Computed values

decomposition of SiIOCH(CH$_3$)$_2$* into SiOCH(CH$_3$)$_2$* and I* over Si/Ti-terminated TiSi$_2$(131) in the C54 phase (lattice constants ordered a < b < c) by optB88-vdW//rev-vdW-DF2 (remark: not checked against measurements) => ΔE$_{rxn}$ (species adsorbed separately) -0.42 eV
NiAl (space group No. 221), random substitution of nickel by chlorine, Ni-site fraction 24%, overall site fraction 11.8/100 by r²SCAN on PBEsol geometries (remark: the lattice partly rebuilt itself on relaxing; a cell changed shape, which a film might not allow) => density of states at the Fermi level 0.30 states/(eV atom)
monoclinic ZrO2 (space group P21/c), N on O's site next to Sc on Zr's site, in its lowest form at each charge by HSE06 (remark: the supercell may bias an open shell's anisotropy; not checked against measurements) => change in formation energy per unit tensile biaxial strain in the (001) plane for charge state +1 with the Fermi level at the valence band maximum -8 meV/%, dE^f/dε under [100] uniaxial tension, charge state +1, E$_F$ = E$_V$ -20 meV/%
the gas-phase abstraction MoH2(EtCp)2 + CH3 → MoH2(cyclo[C(CH2CH2)CHCHCHCH])(EtCp) + CH4 by ωB97X-D3(BJ) => S(TS) − S(separated reactants) at 298 K and 1 bar on the doublet spin surface -141.3 J/(mol K), ZPVE term in the enthalpy barrier for the doublet channel with respect to infinitely separated reactants -3.0 kJ mol⁻¹
hydroxylated monoclinic HfO$_2$(001) surface bearing 7.6 bridging OH per nm², reaction O-Zr(NMe2)3* + H2O → O-Zr(NMe2)2(OH)* + HNMe2 (co-reactant's ligand exchange; following O-H* + Zr(NMe2)4 → O-Zr(NMe2)3* + HNMe2; the grafted Zr is bonded to two O and one OH of the surface), 1.06 nm² supercell by transition-state theory on RPBE//r²SCAN+rVV10 (remark: r2SCAN+rVV10 missed its lab check on barriers; a higher saddle may lie on the way; a lower path may exist; the barrier may be largely the molecule's release from another site) => log10 of the number of barrier crossings per second per free site from the gas at 1 Torr and 100 °C -9.3, log10 of the number of barrier crossings per second per free site from the gas at 1 Torr and 200 °C -6.9, log10 of the number of barrier crossings per second per free site from the gas at 1 Torr and 300 °C -5.4, log10 of the number of barrier crossings per second per free site from the gas at 1 Torr and 400 °C -4.2
Si-substituted InAlP$_2$ (P-4m2, 3.12% of Al atoms replaced, dopant density 3.4×10²⁰ cm⁻³), atomically ordered alloy, neutral dopants on a regular lattice, r2SCAN cell of the dopant-free crystal, SOC off by LAK on r²SCAN geometries (remark: not checked against measurements) => calculated energy gap of the pure host crystal 2.322 eV
ZnSe (space group No. 216), Se vacancy at the Se-core 30° Shockley partial, b = 1/6⟨112⟩, ξ ∥ ⟨110⟩, slip plane (111), lowest-energy core configuration found, one defect every 16.0 Å along the line by HSE06 on r²SCAN geometries (remark: not checked against measurements) => most stable charge state at the dislocation core with the Fermi level at mid-gap 2 e, stable q (bulk site, E$_F$ − E$_V$ = E$_g$/2) 2 e, +2/0 charge-state transition energy in the bulk crystal, away from the dislocation, referenced to the bulk valence band edge 1.40 eV
α-cristobalite SiO2(101) with 4.9 single silanols per nm², band of the antisymmetric Ti-Cl stretch of Cl bonded to Ti (mixed with the bend of OH bonded to Hf and Ti; Hf-O stretch of OH bonded to Hf and Ti; the higher in wavenumber of 2 such; one mode per cell) at the reacting site after the step Hf-O-H* + TiCl4 → Hf-O-TiCl3* + HCl (earlier: HfCl4 binds at O-H and loses Cl as HCl, then H2O replaces the grafted group's Cl with OH, releasing HCl (three times)), 1.6 nm² cell by rev-vdW-DF2 (remark: the product may have lower forms) => mean internuclear distance r of the bonds taking part in the stretch 2.221 Å
amorphous-phase In$_2$O$_3$, reaction In-O + CH3OH → In-OCH3 + H-O of one molecule with one In-O bond, product of attack at the In of one InO6 unit, on a typical 2.05 Å bond whose leaving O was shared by 3 In at 102° and 130° to it by r²SCAN+rVV10 (remark: a learned potential made the glass; other bonds change too; the molecule falls apart with no barrier; the attacked bond doesn't fully break) => r(In_attacked–O_leaving) 2.12 Å, r(In_attacked–O_molecule) 2.36 Å, r(O_mol···H_transferred) 1.84 Å, distance between the leaving-group oxygen and the transferring hydrogen 0.98 Å
amorphous In-Ga-Zn oxide (In:Ga:Zn = 1:1:4), O atom (bonded to 1 In, 2 Ga and 1 Zn; to 1 In, 1 Ga and 1 Zn without the defect; 3.76 Å from the defect) at an O vacancy (charge +2; the missing O was bonded to 1 In, 1 Ga and 2 Zn; nearest metals Zn at 2.6 Å, In at 2.6 Å, Ga at 2.7 Å, Zn at 2.8 Å and Ga at 3.2 Å) by LAK on r²SCAN geometries (remark: such values missed their lab check; a learned potential made the glass) => ¹⁷O quadrupole coupling constant (C_Q) -2.42 MHz
gallium zinc oxide (amorphous, 1 Ga per 2 Zn), Ga atom (neighbours O at 1.81, 1.84 and 1.94 Å; H at 1.58 Å; nearest metal Ga at 2.85 Å; 1.58 Å from the defect) at an O vacancy holding one H (charge -1; as H on metal; the missing O was bonded to 2 Ga and 1 Zn; nearest metals Zn at 1.8 Å, Ga at 1.9 Å, Ga at 2.1 Å, Zn at 2.7 Å and Ga at 3.4 Å) by HSE06 ΔSCF on r²SCAN geometries (remark: not checked against measurements; a learned potential made the glass; metals trap two of the electrons, and in HSE06 such forms are almost never as stable as charge +1; without the cell's charged background, about 0.2 eV higher per unit of positive charge) => Ga 2p core-level shift (CLS) from the mean Ga binding energy in the pristine film -0.21 eV
amorphous InGaZnO_x (In/Ga/Zn molar ratio 2/1/3), Zn atom (bonded to 4 O; 3.59 Å from the defect) at an O vacancy (charge +2; the missing O was bonded to 3 In and 1 Ga; nearest metals In at 2.2 Å, In at 2.3 Å, In at 2.5 Å, Ga at 2.6 Å and Ga at 3.1 Å) by r2SCAN (remark: such values missed their lab check; a learned potential made the glass; the sign means little, as η is near 1) => ⁶⁷Zn quadrupolar coupling constant C_Q 16.4 MHz, quadrupolar asymmetry 0.93
indium zinc oxide (amorphous, 1 In per 1 Zn), O atom (bonded to 1 In and 3 Zn; 2.77 Å from the defect) at interstitial H (charge -1; as H on metal; nearest metals In at 1.8 Å, In at 1.9 Å, Zn at 2.9 Å, Zn at 3.0 Å and Zn at 3.2 Å) by HSE06 on r²SCAN geometries (remark: such values missed their lab check; a learned potential made the glass; usually not the lowest form at this charge) => ¹⁷O quadrupole coupling constant (C_Q) 2.29 MHz
a parallel bilayer of GaSe-type AlSe on HfSe2 with its upper layer shifted 5/12 of the cell's long diagonal from AbC CaaC stacking, sites lettered from the bottom, anions in capitals, strained to a common lattice, AbC AbbA is at 1/3 by r²SCAN+rVV10 (remark: not checked against measurements) => energy relative to AbC AbbA stacking 9.62 meV per unit cell, distance from the top atomic plane of the lower layer to the bottom atomic plane of the upper layer 3.288 Å, ΔV (top vacuum − bottom vacuum) 87.1 mV
OsSi (space group Pm-3m) by PBEsol + non-self-consistent spin-orbit coupling on rescaled r²SCAN geometries => bulk density of states at the Fermi energy 0.122 states/(eV atom)
AlN(10$\bar{1}$0) surface with one OH on every surface Al atom and one H on every surface N atom, etch step *Al + *NH2 + HCl(g) → *Al-Cl + NH3(g) (HCl turning NH2 into NH3; once the site has reacted with 1 HCl), 0.93 nm² surface cell by HSE06-D3(BJ)//r²SCAN+rVV10 (remark: not checked against measurements; a better way to the gas may need less; includes a rearrangement after desorption; includes the relief of any strain from the step before; other bonds change too; the surface is metastable, as it has a lower form) => desorption energy of the gas-phase product 0.20 eV
As-doped diamond (Fd-3m) with [As] = 5.5×10²¹ cm⁻³ (3.12 at.% on C sites), neutral dopants in a periodic supercell, undoped r2SCAN lattice parameters, without SOC by HSE06 on r²SCAN geometries (remark: not checked against measurements) => Fermi level referenced to the CBM in the charged, jellium-compensated undoped cell with as many conduction electrons 0.670 eV
HfSiO4 (space group I41/amd), La on Hf's site next to Y on Hf's site, charge 0, spin 1, about C1 symmetry, nucleus: Y with 8 O at 2.19 to 2.60 Å, part of the defect, 5.77 Å from the atom with the most spin by PBEsol on HSE06 geometries (remark: the defect's images may have set the spin's place; the isotropic part lacks core polarization) => ⁸⁹Y isotropic hyperfine coupling constant 1.91 MHz, anisotropic ⁸⁹Y hyperfine parameter b (A∥ = a + 2b) -0.98 MHz
the aqueous cleavage of the Si-N bond of SiF3-NHSiH3 (a cluster model of silicon nitride) by HF2⁻, 1 further explicit water, etchant at 1 mol/L, associative path by ωB97M-V/SMD//B3LYP-D4 (remark: this method missed its lab check; with so few waters the separated reactants lie too high, so the etchant seems too reactive) => E$_{el}$(reactant complex) − E$_{el}$(separated reactants) -26.1 kJ mol⁻¹, electronic energy of INT1 (adduct) relative to the isolated reactants -88.5 kJ mol⁻¹, electronic energy of the second transition state relative to the separated reactants (Si-O forms and 2 H transfers) -57.2 kJ/mol, ΔE$_{elec}$ of INT2 (adduct) vs. separated reactants -128.8 kJ mol⁻¹, electronic energy of the third saddle point (Si-N breaking) relative to the separated-reactant limit -88.0 kJ mol⁻¹, electronic energy change from the isolated reactants to the product complex -145.0 kJ mol⁻¹
the reaction SiH2I2* → SiHI2* + H* on Co/Si-terminated CoSi(100) precovered with 8.5 Cl per nm², 1.17 nm² cell by rev-vdW-DF2 (remark: this method missed its lab check on clean surfaces' barriers; the layer rearranges into a higher form than its reference, and a lower one may exist) => saddle-point energy with respect to the gaseous reactant 1.29 eV
bare anatase-phase TiO$_2$ (101) substrate, O atom (bonded to Ru, and to Ti of the surface; one of 2 alike) of intact adsorbed RuO4, adsorbed at an areal density of 0.86/nm² by HSE06 ΔSCF on r²SCAN+rVV10 geometries (remark: not checked against measurements; less sure, as electrons probably drifted into a level that the hole pulls down) => O 1s XPS chemical shift referenced to the O atom bonded to Ru in the free RuO$_4$ molecule -1.13 eV
GaAs (space group F-43m), Sn on Ga's site at the As core of the Lomer edge dislocation, Burgers vector 1/2⟨110⟩, line along ⟨110⟩, glide plane (001), core structure: 5/7 ring, one defect per 16.0 Å of line by r2SCAN (remark: the crystal between the cell's cores is strongly sheared) => distance between tin and its closest atom in the bulk, charge +1 2.60 Å, Löwdin charge of Sn in the bulk, charge state +1 0.50 e
adsorbate-free β-Si$_3$N$_4$(0001), C atom (bonded to 3 H and N; C-N 1.49 Å) of intact adsorbed Hf(NEtMe)4, adsorbed at an areal density of 0.67/nm² by PBEsol ΔSCF on r²SCAN+rVV10 geometries (remark: not checked against measurements; the surface is metastable, as it has a lower form; partly dissociated, with a bond stretched by over 18%) => core-level shift of C 1s, referenced to C bonded to 3 H and N in isolated Hf(NEtMe)4, mean of 4 such atoms -0.36 eV
CF$_3$CHO* → CF$_3$CO* + H* on Ir(111) precovered with 3.9 N/nm², surface cell area 1.03 nm² by optB88-vdW//rev-vdW-DF2 (remark: the same calculation in rev-vdW-DF2 missed its lab check on clean surfaces' barriers) => E$_a$ from the adsorbed reactant 0.22 eV, reverse barrier height, E$_b$,rev, from products at infinite separation on the surface 0.68 eV
amorphous In-Ga oxide (In:Ga = 1:5), In atom (bonded to 6 O; 3.42 Å from the defect) (the higher in coupling of 2 such) at interstitial H (charge -1; as H on metal; nearest metals Ga at 1.6 Å, Ga at 2.9 Å, In at 3.4 Å, In at 3.4 Å and Ga at 3.5 Å) by HSE06 on r²SCAN geometries (remark: such values missed their lab check, which had only other elements; a learned potential made the glass; usually not the lowest form at this charge; the sign means little, as η is near 1) => ¹¹⁵In quadrupolar coupling constant C_Q -166 MHz
hydroxylated h-La$_2$O$_3$(0001) slab carrying 10.0 OH groups per nm², band of the rock of CH3 bonded to Si (mixed with the antisymmetric Si-C stretch of CH3 bonded to Si; the lower in wavenumber of 2 such; 2 modes per cell) at the reacting site after the step O-H* + SiMe3(NMe2) → O-SiMe3* + HNMe2, cell area 1.2 nm² by PBEsol (remark: not checked against measurements; one of several forms of this termination; the product may have lower forms) => out-of-plane IR intensity per cell 0.6 km/mol
corundum (Al$_2$O$_3$), interstitial H atom neighboring Zn at the Al position, charge +1, spin 1/2, about C1 symmetry, nucleus: Al with 6 O at 1.82 to 1.98 Å, 1.89 Å from the atom with the most spin by PBEsol on HSE06 geometries => e²qQ/h of ²⁷Al -2.24 MHz, spin density integrated over the atom's Voronoi cell -0.004 electrons
cubic BAs (space group F-43m), C on As's site, charge -1, Td symmetry by PBEsol at r²SCAN's lattice => mean bond length d_C–B from the defect C to its 4 nearest B atoms (64-atom host supercell, 1×1×1 k-mesh) 1.720 Å
alpha-quartz GeO$_2$ (space group No. 152), interstitial H atom neighboring Al at the Ge position, charge +1, spin 1/2, about C1 symmetry, nucleus: O with 1 Al at 1.82 Å and 1 Ge at 1.83 Å, with the most spin by PBEsol on HSE06 geometries (remark: HSE06, which gave the structure, may spread the hole too far) => Fermi contact hyperfine coupling a$_{iso}$ of ¹⁷O -19.2 MHz, A$_{dip}$(¹⁷O) (A∥ = A$_{iso}$ + 2A_dip) -76.1 MHz, electric quadrupole interaction constant eQV_zz/h of O-17 -5.74 MHz, spin density integrated over the atom's Voronoi cell 0.515 electrons
amorphous Ga-Zn oxide (Ga:Zn = 2:1), Ga atom (neighbours O at 1.78, 1.87, 1.94 and 1.95 Å; nearest metal Ga at 2.84 Å; 3.63 Å from the defect) at an O vacancy (charge +2; the missing O was bonded to 3 Ga; nearest metals Ga at 2.3 Å, Ga at 2.4 Å, Ga at 2.7 Å, Zn at 2.9 Å and Ga at 3.1 Å) by HSE06 ΔSCF on r²SCAN geometries (remark: not checked against measurements; a learned potential made the glass; includes a lasting rearrangement of the glass; without the cell's charged background, about 0.2 eV higher per unit of positive charge) => Ga 2p core-level shift (CLS) from the mean Ga binding energy in the pristine film 1.14 eV
added fluorine atom in amorphous Ta$_{50}$C$_{25}$N$_{25}$, one simulation cell, energetically preferred site, four Ta atoms at 2.08, 2.14, 2.50 and 2.65 Å, ZPE neglected by RPBE on rescaled r²SCAN geometries (remark: not checked against measurements; a learned potential made the glass) => solution energy per atom at the most stable site relative to F$_2$ gas -2.98 eV
Ru(0001) (clean), band of the twist of NH2 bonded to two Ru (one mode per cell) at the reacting site before the step NH2* → NH* + H* (earlier: NH2 is adsorbed alone), cell area 1.0 nm² by rev-vdW-DF2 (remark: not checked against measurements) => out-of-plane IR intensity per cell 0.0 km/mol